When ferroelectric NaNO$_{2}$ is calculated with r2SCAN meta-GGA, the high-frequency dielectric constant is 2.19, the wavenumber of the lowest optical phonon at the Γ point is 139 cm-1, the highest zone-centre phonon wavenumber with the longitudinal-optical (LO) correction is 1385 cm-1 and the average polar-mode frequency ⟨ω⟩ is 199 cm-1. When Tl3PO4 (P63) is calculated with G0W0 from r2SCAN (with r2SCAN's spin-orbit coupling added), the calculated G0W0+SOC direct band gap is 4.30 eV and the calculated difference between the direct and fundamental band gaps (G0W0+SOC) is 0.34 eV. We ran r2SCAN+rVV10 on monoclinic ZnWO$_{4}$ and found that its lowest optical phonon frequency is 91 cm-1, its highest zone-centre phonon wavenumber with the longitudinal-optical (LO) correction is 906 cm-1 and its total hyperbolic bandwidth is 616 cm-1. We ran r2SCAN meta-GGA on PtSnO$_{4}$ (P2/m, No. 10) and found that its V/N is 11.5 Å³ per atom. We ran HSE06 hybrid DFT on TlAsO$_{3}$ (P-31m, No. 162) and found that its calculated E$_{gap}$ is 4.18 eV. We ran r2SCAN meta-GGA on BeB2S4 (Pna21) and found that its net spin moment is 0.00 μ_B/atom. When Ba$_{2}$Cd (I4/mmm, No. 139) is calculated with PBEsol with the coupling to phonons, the γ is 12.04 mJ/(mol K²). When Cs$_{2}$HfSe$_{3}$ (Cmcm, No. 63) is calculated with r2SCAN+rVV10, the D$_{calc}$ is 5.18 g/cc, the formation energy with respect to competing phases is -70 meV/atom and the cohesion energy is 4.35 eV atom⁻¹.